First-principles data

## AlH(CH3) adsorbed on Al-terminated γ-TiAl(110) precovered with 3.7 CH3CH(CH3)O per nm², supercell area of 1.37 nm²
optB88-vdW//rev-vdW-DF2 results
remark: the same calculation in rev-vdW-DF2 missed its lab check on clean surfaces; the layer rearranges into a higher form than its reference, and a lower one may exist; the search may have missed a lower arrangement of the layer
formation energy (against Al(s) and CH4(g)): -0.91 eV
change in adsorption energy from the clean surface (positive if weaker): -0.51 eV

## O vacancy close to the Si(001)/Si$_2$N$_2$O interface, at a depth of 1.8 Å in amorphous Si$_2$N$_2$O from interface 2, 2-fold coordinated by Si
r2SCAN results
remark: one site in one model; the defect moves or rebonds away from this site; its rebonding leaves an atom further out short of a bond; the same calculation in HSE06 missed its lab check
transition level above valence band of Si (+1/0): 0.41 eV

## rock salt Zn0.67Mg0.33O with Se on 4.17% of the anion sites, σ = 0, single SQS configuration, Zn$_{32}$Mg$_{16}$O$_{46}$Se$_2$
r²SCAN+rVV10 results
remark: this method missed its lab check
energy relative to the wurtzite phase: 84.5 meV per formula unit

## diffusion of silicon along the Σ3 (112)[1$\bar{1}$0] symmetrical tilt grain boundary in face-centered cubic iridium
RPBE results
remark: the same calculation in r2SCAN missed its lab check
migration barrier of the pair of substitutional Si and a vacancy on Ir sites (along [1-10]): 1.19 eV
migration barrier of the pair of substitutional Si and a vacancy on Ir sites (along [11-1]): 1.28 eV
migration barrier of the Si interstitial or interstitialcy (along [1-10]): 1.49 eV

## gas-phase adduct of Si(OCH$_3$)(OH)$_3$ with H$_2$O preceding protonolysis to Si(OH)$_4$ and CH$_3$OH, singlet spin state
ωB97X-D3(BJ) results
entropy at 298 K and 1 bar relative to the separated reactants: -135.8 J/(mol K)
total Hirshfeld charge on the first reactant's atoms: -0.03 e

## O atom transfer from adsorbed MoO$_2$Br to the Si-terminated Mo$_5$Si$_3$(110) surface, leaving MoOBr*
optB88-vdW//rev-vdW-DF2 results
remark: this method puts whole depositions too far uphill
reaction energy (each species adsorbed separately): -0.39 eV

## amorphous Ga-Zn-O with Ga:Zn = 1:2, O atom (bonded to 1 Ga and 3 Zn; 3.72 Å from the defect) at an O vacancy holding one H (charge -1; as H on metal; the missing O was bonded to 1 Ga and 3 Zn; nearest metals Zn at 1.7 Å, Ga at 1.9 Å, Zn at 1.9 Å, Zn at 2.0 Å and Zn at 3.5 Å)
r2SCAN results
remark: not checked against measurements; a learned potential made the glass; it may ionize in a larger cell; metals trap two of the electrons, and in HSE06 such forms are almost never as stable as charge +1; without the cell's charged background, about 0.2 eV higher per unit of positive charge; with the core hole its sign may differ
initial-state O 1s binding-energy shift (relative to its element's mean in the defect-free film): 0.22 eV
initial-state O 1s binding-energy shift (relative to the same atom without the defect): -0.06 eV

## interstitial H near the interface of amorphous HfO2 on amorphous In2O3, 0.6 Å into the amorphous In2O3 from interface 1, bonded to 1 O at charge +1, bonded to 2 Hf + 1 In at charge -1
HSE06 results
remark: one site in one model; its depth differs with its charge
net spin moment (charge state +1): 0.00 μB
length of the H atom's shortest bond, to O (charge state +1): 0.972 Å
intrinsic atomic orbital (IAO) charge of the H atom (charge state +1): 0.38 e

## aq. reaction yielding H$_2$O + P(O)(OH)$_2$(OSiH(GeH$_3$)$_2$) from H$_3$PO$_4$ + SiH(OH)(GeH$_3$)$_2$, in pure water, 1 M undissociated molecules, continuum solvation only
PBE0-D3(BJ)/SMD//B3LYP-D4 results
remark: checked against only a few measurements
Gibbs energy of reaction at 25 °C: 2.7 kJ/mol

## 3C-SiC [F-43m], Co on Si's site, net spin 1 μB at charge 0 and 2 μB at charge -1, in a metastable form at charge -1
r2SCAN results
remark: such energies were too low in their lab check
vertical emission energy if radiative (electron capture at charge 0): 0.07 eV
vertical photoionization energy (electron release from charge -1): 0.69 eV
vertical emission energy if radiative (hole capture at charge -1): 1.03 eV
vertical photoionization energy (hole release from charge 0): 1.66 eV

## gaseous GeMe2(iPr), name: isopropyldimethylgermanium
binary-encounter-Bethe (BEB) theory on G0W0 levels//ωB97X-D3(BJ) results
remark: not checked against measurements
electron energy at the peak of the ionization cross section: 67 eV

## bare Ta(110), surface Ta atom (bonded to H and 10 Ta; level with the adsorbate-free surface's top heavy atom; one of 4 alike) beside reacted PH3 (split into P (on Ta) and 3 × H (on Ta)), coverage 0.81 per nm²
RPBE ΔSCF on r²SCAN+rVV10 geometries results
remark: its lab check passed, but had no case like this; other products may be lower
core-level Ta 4f7/2 binding energy (from the Fermi level, calibrated to one measured line): 21.85 eV
core-level Ta 4f7/2 binding-energy shift (relative to the substrate's own line): 0.29 eV

## amorphous In-Ga-Zn-O (In:Ga:Zn = 3:1:1), O atom (bonded to 2 In and 2 Zn; 2.85 Å from the defect) at an O vacancy (charge 0; the missing O was bonded to 1 In and 2 Ga; nearest metals In at 1.5 Å, Ga at 1.6 Å, Ga at 2.4 Å, Zn at 2.7 Å and In at 3.4 Å)
HSE06 on r²SCAN geometries results
remark: such values missed their lab check; a learned potential made the glass
quadrupole coupling C_Q of ¹⁷O: 2.94 MHz

## amorphous In-Zn oxide (In:Zn = 1:5), O atom (bonded to 1 In and 3 Zn; 2.64 Å from the defect) at an O vacancy with one H 2.6 Å away (charge +1; as H on metal; the missing O was bonded to 1 In and 3 Zn; the metals nearest to the vacant site are Zn at 2.4 Å, Zn at 2.6 Å, Zn at 2.7 Å, In at 2.9 Å and Zn at 3.1 Å)
r2SCAN results
remark: not checked against measurements; a learned potential made the glass; includes a lasting rearrangement of the glass; without the cell's charged background, about 0.2 eV higher per unit of positive charge; with the core hole its sign may differ
initial-state O 1s binding-energy shift (relative to its element's mean in the defect-free film): 0.33 eV
initial-state O 1s binding-energy shift (relative to the same atom without the defect): 0.28 eV

## amorphous InGaZnO$_4$ surface model (OH coverage = 6.9 nm⁻²), band of the umbrella of CH3 bonded to C (3 modes per cell) at the reacting site before the step O-SiH2(NHtBu)* + H2O → O-SiH2(OH)* + tBuNH2 (earlier: SiH2(NHtBu)2 binds at O-H and loses NHtBu as tBuNH2), 1.2 nm² surface cell
PBEsol results
remark: such values missed their lab check in r2SCAN+rVV10; one small patch, and a learned potential made the glass
harmonic wavenumber (intensity-weighted mean): 1330 cm-1

## gas-phase ligand exchange between SiCl$_2$(CH$_3$)$_2$ and Al(CH$_3$)$_3$ to form SiCl(CH$_3$)$_3$ and Al(CH$_3$)$_2$Cl
transition-state theory with Eckart tunneling on r²SCAN-D4//ωB97X-D3(BJ) results
remark: not checked against measurements
log10 of the rate constant in cm³ molecule⁻¹ s⁻¹ (100 °C, high-pressure limit): -27.8
log10 of the rate constant in cm³ molecule⁻¹ s⁻¹ (200 °C, high-pressure limit): -25.2
log10 of the rate constant in cm³ molecule⁻¹ s⁻¹ (300 °C, high-pressure limit): -23.5
log10 of the rate constant in cm³ molecule⁻¹ s⁻¹ (400 °C, high-pressure limit): -22.2

## a free-standing (100) film of 6 cation layers cut from antipolar orthorhombic (Pbca) Hf0.5Zr0.5O2, indexed on a 10.0 × 5.2 × 5.1 Å cell, Hf and Zr in alternate planes, with 1 HCl taken up on each face per 27 Å² cell
r²SCAN+rVV10 results
remark: not checked against measurements
mean bond length in cation layer 1 (counted from the surface, mean of both faces): 2.159 Å
mean bond length in cation layer 2 (counted from the surface, mean of both faces): 2.141 Å
mean bond length in cation layer 3 (counted from the surface, mean of both faces): 2.142 Å

## H-terminated Ge(111) (one H per surface Ge atom), band of the torsion of CH3 bonded to N (mixed with the skeletal bend at Hf bonded to Ge and three N; Hf-N stretch of N bonded to two C and Hf; 5 modes per cell) at the reacting site after the step Ge-H* + Hf(NMe2)4 → Ge-Hf(NMe2)3* + HNMe2, 1.2 nm² surface cell
r²SCAN+rVV10 results
remark: not checked against measurements; the product may have lower forms
infrared intensity (per cell, field normal to the surface): 8.9 km/mol

## HfO$_2$($\bar{1}$11) (monoclinic, hydroxylated, 2.3 terminal OH nm⁻² + 2.3 bridging OH nm⁻²), Cl atom (bonded to Ge; accepting an H bond from O; one of 3 alike) of intact adsorbed GeCl4, coverage 0.76 × 10¹⁴ cm⁻²
HSE06 ΔSCF on r²SCAN+rVV10 geometries results
remark: its lab check passed, but had no case like this; at best metastable, as a reacted form is lower
core-level Cl 2p3/2 binding energy (from the vacuum level of the adsorbate-free surface, calibrated to one measured line): 203.55 eV

## bcc W Σ13 (510)[001] symmetric tilt grain boundary containing B, ground-state interstitial site, Γ = 1/0.77 atoms/nm²
r2SCAN results
remark: this method missed its lab check
segregation energy from an interstitial site in bulk W (negative if bound): -4.81 eV

## AlN (aluminum nitride), lithium–titanium defect pair (LiAl–TiAl), charge -2, spin 1/2, about Cs symmetry, nucleus: Li with 4 N at 1.99 to 2.08 Å, part of the defect, 2.9 Å from the atom with the most spin
PBEsol on HSE06 geometries results
isotropic ⁷Li hyperfine coupling a: -0.29 MHz
axial ⁷Li hyperfine coupling b (A∥ = a + 2b): 1.11 MHz
quadrupole coupling eQVzz/h of ⁷Li: -0.13 MHz
net spin on the atom (in its Voronoi cell): 0.006 electrons

## amorphous In-Ga-Zn-O (In:Ga:Zn = 3:2:1), O atom (bonded to 2 In, 1 Ga and 1 Zn; 3.35 Å from the defect) at an O vacancy holding one H (charge -1; as H on metal; the missing O was bonded to 2 In, 1 Ga and 1 Zn; nearest metals Ga at 1.9 Å, Zn at 2.1 Å, In at 2.2 Å, In at 2.4 Å and In at 3.6 Å)
HSE06 on r²SCAN geometries results
remark: such values missed their lab check; a learned potential made the glass; it may ionize in a larger cell; metals trap two of the electrons, and in HSE06 such forms are almost never as stable as charge +1
quadrupole coupling C_Q of ¹⁷O: 1.69 MHz

## GaAs (gallium arsenide), niobium atom occupying a gallium lattice site (NbGa), total magnetic moment 1 μB for q = +1 and 2 μB for q = 0
r²SCAN + one-dimensional multiphonon theory with HSE06 coupling results
remark: other routes probably dominate; such values missed their lab check badly, and real capture can be far faster
direct multiphonon capture cross-section at 300 K (hole capture at charge 0): 6.9e-18 cm²

## interstitial hydrogen in amorphous indium gallium zinc oxide (In:Ga:Zn = 1:2:1), number of atoms: 171, sample index: 2
HSE06 (relaxed in HSE06) + transition-state theory with r²SCAN prefactors results
remark: a learned potential made the glass; the activation energy is too high, to judge by measurements
activation energy of the defect's diffusivity (charge +1, 100 to 400 °C): 1.24 eV
log10 of the diffusivity's Arrhenius prefactor in cm²/s (charge +1, 100 to 400 °C): -2.3